With r2SCAN+rVV10, we obtain for K23Bi9O24 (Cm) a modulus of rigidity of 17 GPa and a tensile modulus of 43 GPa.
Calculations on Mg3Ga2Te4 (#141) with r2SCAN+rVV10 yield a modulus of rigidity of 16 GPa and a tensile modulus of 43 GPa.
With r²SCAN, we obtain for Sc8O7N(103) surface (#47) a surface energy per unit area of 1.3 J/m^2.
With r2SCANh, we obtain for HgAl2BiSbTe (#8) a ΔH_f of -0.2 eV/atom.
With HSE06, we obtain for Sr2OCl2 (#72) a computed band-gap energy of 5.0 eV.
With HSE06, we obtain for BiB3O6 (C2221) a computed smallest direct band-gap energy E_g,dir of 5.35 eV, a theoretical density of 4.48 g cm⁻³ and an energy above the convex hull of competing phases of 32 meV per atom. In the lab, BiB3O6 (α, C2) shows a density of 5.033 g/cm³ (single crystal).
Calculations on SeOF2 (Pca21) with r2SCAN+D4 yield a ΔH_f of -1.5 eV/atom.
With r²SCAN, we obtain for CuBe4 (#87) (spin-orbit: if heavy) a r2SCAN electron-phonon resistivity at 300 K in the lowest-resistivity direction, including any SOC correction of 6.65 uOhm cm, a r2SCAN electrical resistivity anisotropy ratio (max/min, including any SOC correction) of 1.12, an electrical resistivity due to phonon scattering at 77 K in the Ziman approximation, using r2SCAN with any correction for spin-orbit interaction of 0.49 uOhm cm, a temperature coefficient of the phonon-limited resistivity at 300 K (r2SCAN, with any spin-orbit correction) of 0.478 % per K, a Drude relaxation time at 300 K (r2SCAN, with any spin-orbit correction) of 12.3 fs and a plasma frequency (r2SCAN, with any SOC correction) of 7.46 eV.
Calculations on Al3Ge2As3 (#160) with r²SCAN yield a theoretical density of 4.07 g cm⁻³, an energy above the convex hull of competing phases of 40 meV per atom and a cohesive energy of 3.82 eV/atom.
With r²SCAN, we obtain for Ru4ZnSi3 (#115) a bulk elastic modulus of 259 GPa.
With perturbation theory (r2SCAN), we obtain for B3 beryllium telluride (temperature: 900, bands: hse06, carriers: electrons, doping: 19) a high-frequency dielectric constant used as input to AMSET of 6.9.
With optB86b-vdW, we obtain for NbO2 (niobium dioxide) (#14) a ΔH_f of -2.7 eV/atom. As measured, NbO2 (α, I41/a) has a formation enthalpy of -795.3 kJ/mol (298 K).
With r2SCAN+rVV10, we obtain for hexagonal Bi2Ge2Te5 (#164) a theoretical density of 7.14 g cm⁻³, an energy above the convex hull of competing phases of 35 meV per atom and a cohesive energy of 3.01 eV/atom. In experiments on it, the density is 7.28 g/cm³ (trigonal, 87 K, from X-ray cell).
Calculations on BSb (P63mc) with r²SCAN yield a ΔH_f of 0.3 eV/atom.
Calculations on KAgZnTe2 (#62) with HSE06 yield a computed smallest direct band-gap energy E_g,dir of 1.42 eV.
Calculations on ZnBe7O8 (#115) with r²SCAN yield a magnetization M of 0.0 μB/atom.
With r2SCAN+rVV10, we obtain for CuGaTeSe (Cc) a magnetization M of 0.0 μB/atom.
With r²SCAN, we obtain for TaV2P6 (C2/m) an average volume per atom of 14 Å^3/atom.
With Boltzmann equation in PET-MAD, on a structure that the potential relaxed and DFT didn't, we obtain for LiGaAs (#164) (temperature: 300) a coherence (tunnelling) conductivity normalised to total κ_L at 300 K (BTE, MLIP force constants) of 1.54 %, a four-phonon scattering fraction for heat-carrying phonons at 300 K (BTE, MLIP) of 7.1 %, a Λ_50 at 300 K (phonon BTE, MLIP) of 78.0 nm, an aa component of the lattice thermal conductivity tensor at 300 K (phonon Boltzmann equation, ML interatomic potential) of 8.86 W/(m·K), a κ_lat along the b axis at 300 K from the phonon Boltzmann equation with a machine-learned potential of 8.86 W/(m·K) and a c-axis lattice thermal conductivity at 300 K from the Boltzmann transport equation with a machine-learned potential of 8.64 W/(m·K).
Calculations on Gd3BiO3 (#12) with r²SCAN yield a modulus of rigidity of 44 GPa and a tensile modulus of 114 GPa.
With r2SCAN+rVV10, we obtain for In4WO5 (#87) a maximum local magnetic moment of 0.24 μB, a saturation magnetisation μ_0M_s of 0.00 T, an abs((N_↑ − N_↓)/(N_↑ + N_↓)) at E_F of 0.00 % and an energy by which FM order is favored over the best competing order of -22 meV per magnetic atom.
Calculations on HfSi2As2S2 (#164) with r2SCAN+D4 yield a magnetization M of 0.0 μB/atom.
With r2SCAN+rVV10, we obtain for K5InSe4 (#61) a magnetization M of 0.0 μB/atom.
Calculations on Ti(SeO3)2 (#14) with r²SCAN yield a r2SCAN-calculated ε_inf of 4.39.